{"compound": "ditungsten carbide", "space_group": "P-31m", "system": "dissolved Ta, rich limits from the elemental reference phases or the onset of spontaneous vacancy formation, neglecting secondary compound phases", "method": "optB86b-vdW on r2SCAN geometries", "remark": "the same calculation in r2SCAN missed its lab check", "equilibrium activation energy of diffusion by W vacancies, from its most stable site (W-rich) [eV]": 4.67, "equilibrium activation energy of diffusion by W vacancies, from its most stable site (C-rich) [eV]": 4.60}
{"compound": "tungsten carbide", "space_group": "P-6m2", "system": "dissolved Bi, rich limits from the elemental reference phases or the onset of spontaneous vacancy formation, neglecting secondary compound phases", "method": "PBEsol on r2SCAN geometries", "remark": "the same calculation in r2SCAN missed its lab check", "equilibrium activation energy of diffusion by W vacancies, from its most stable site (W-rich) [eV]": 10.04, "equilibrium activation energy of diffusion by C vacancies, from its most stable site (W-rich) [eV]": 8.75, "equilibrium activation energy of diffusion by W vacancies, from its most stable site (C-rich) [eV]": 9.55, "equilibrium activation energy of diffusion by C vacancies, from its most stable site (C-rich) [eV]": 10.22}